{"formula": "monoclinic Sb₂AsS₂ (201̄) with a fcc Al (110) overlayer", "xc": "r2SCAN+rVV10 with HSE06 band edges", "remark": "this method failed a lab check: a barrier's change between two metals on one substrate", "Ec − EF at the interface [eV]": 0.302, "EF − Ev at the interface [eV]": 0.305}
{"formula": "I4/mmm TaNi2(110) on P63/mmc WSe2(0001)", "xc": "r2SCAN+rVV10 with HSE06 band edges", "remark": "this method failed a lab check: a barrier's change between two metals on one substrate", "Ec − EF at the interface [eV]": 0.593, "EF − Ev at the interface [eV]": 0.822}
{"formula": "trigonal SnSe₂ (0001) with a fluorite-type PtIn₂ (111) overlayer", "xc": "r2SCAN+rVV10 with HSE06 band edges", "remark": "this method failed a lab check: a barrier's change between two metals on one substrate", "Ec − EF at the interface [eV]": 0.166, "EF − Ev at the interface [eV]": 1.10}
{"formula": "cubic CeO₂ (111) with a tetragonal TiAl (001) overlayer", "xc": "r2SCAN+rVV10 with HSE06 band edges", "remark": "this method failed a lab check: a barrier's change between two metals on one substrate", "Ec − EF at the interface [eV]": 0.704, "EF − Ev at the interface [eV]": 2.77}
{"formula": "orthorhombic MoO₃ (100) with a cubic ErSb (100) overlayer", "xc": "r2SCAN+rVV10 with HSE06 band edges", "remark": "this method failed a lab check: a barrier's change between two metals on one substrate; 4f levels left out", "Ec − EF at the interface [eV]": 0.276, "EF − Ev at the interface [eV]": 2.93}
{"formula": "Pm-3m MgAu(110) on P4/nmm SmSF(001)", "xc": "r2SCAN+rVV10 with HSE06 band edges", "remark": "this method failed a lab check: a barrier's change between two metals on one substrate; 4f levels left out", "Ec − EF at the interface [eV]": -0.261, "EF − Ev at the interface [eV]": 2.30}
{"formula": "rhombohedral SrNiF₆ (112̄0) with a trigonal PtSe₂ (0001) overlayer", "xc": "r2SCAN+rVV10 with HSE06 band edges", "remark": "this method failed a lab check: a barrier's change between two metals on one substrate", "Ec − EF at the interface [eV]": 0.537, "EF − Ev at the interface [eV]": 3.30}
{"formula": "cubic ZnSe₂ (100) with a L10 NbIr (110) overlayer", "xc": "r2SCAN+rVV10 with HSE06 band edges", "remark": "this method failed a lab check: a barrier's change between two metals on one substrate", "Ec − EF at the interface [eV]": 1.43, "EF − Ev at the interface [eV]": 0.226}
{"formula": "rhombohedral NaErS₂ (0001) with a hexagonal C (0001) overlayer", "xc": "r2SCAN+rVV10 with HSE06 band edges", "remark": "this method failed a lab check: a barrier's change between two metals on one substrate; 4f levels left out", "Ec − EF at the interface [eV]": 2.81, "EF − Ev at the interface [eV]": 0.328}
{"formula": "bixbyite-structured Y₂O₃ (110)–Nb (110) interface", "xc": "r2SCAN+rVV10 with HSE06 band edges", "Ec − EF at the interface [eV]": 1.71}
{"formula": "cubic CaO (100) with a CsCl-type SmRh (110) overlayer, fit 2", "xc": "r2SCAN+rVV10 with HSE06 band edges", "remark": "this method failed a lab check: a barrier's change between two metals on one substrate; 4f levels left out", "Ec − EF at the interface [eV]": 1.69, "EF − Ev at the interface [eV]": 3.62}
{"formula": "cubic ZnFe₂O₄ (110) with a tetragonal ZrH₂ (112) overlayer", "xc": "r2SCAN+rVV10 with HSE06 band edges", "remark": "this method failed a lab check: a barrier's change between two metals on one substrate", "Ec − EF at the interface [eV]": 0.900, "EF − Ev at the interface [eV]": 1.99}